Computed values

Within RS-DDH, Sc4InAlN6 (space group P2/m) is found to have a calculated widest gap in the density of states around E_F of 1.791 eV and a calculated E_LUMO − E_HOMO of 1.791 eV.
Cadmium replacing calcium in Sr3CaO4 (space group #65) (1 out of 4) was studied in HSE, where its calculated widest gap in the density of states around E_F equals 4.631 eV and its calculated E_LUMO − E_HOMO equals 4.631 eV.
Selenium replacing fluorine (2-fold site) in BaYF5 (space group #15) (1 out of 20) was studied in GW (G₀W₀@r2SCAN), where its calculated widest gap in the density of states around E_F equals 3.913 eV and its calculated E_LUMO − E_HOMO equals 3.600 eV.
Within HSE, iridium replacing strontium in cubic SrTiO3 (1 out of 8) (remark: doubtful: the cell's symmetry or starting geometry may have kept it from a lower structure) is found to have a calculated widest gap in the density of states around E_F of 2.405 eV, a calculated E_LUMO − E_HOMO of 2.405 eV, a total magnetic moment per cell of 3 μ_B and a largest local spin magnetic moment μ_spin of 2.526 μ_B. When undoped SrTiO3 (Pm-3m) is measured, the band gap is 3.2 eV (298 K).
Within vdW-DF-C09, aluminum replacing indium (site 1 of 4) in In2SeS (space group #186) (1 out of 24) is found to have a calculated widest gap in the density of states around E_F of 0.623 eV and a calculated E_LUMO − E_HOMO of 0.623 eV.
Within r2SCANh, silicon replacing germanium in ZrGeO4 (space group #88) (Si doping level: 25%) is found to have a calculated widest gap in the density of states around E_F of 5.507 eV and a calculated E_LUMO − E_HOMO of 5.507 eV.
Ga3Al2BAs6 (space group #5) was studied in rev-vdW-DF2, where its calculated widest gap in the density of states around E_F equals 0.994 eV and its calculated E_LUMO − E_HOMO equals 0.994 eV.
Within r²SCAN, tellurium replacing copper in chalcopyrite CuGaS2 (1 out of 8) is found to have a calculated widest gap in the density of states around E_F of 0.775 eV and a calculated E_LUMO − E_HOMO of 0.266 eV. In the lab, undoped CuGaS2 (chalcopyrite, I-42d) shows a band gap of 2.5 eV (298 K).